Simulation summary

| compound | symmetry | theory | calculated direct gap Eg^dir [eV] |
|---|---|---|---|
| Mg3CoO4 | Pm-3m | r2SCAN+U | 3.38 |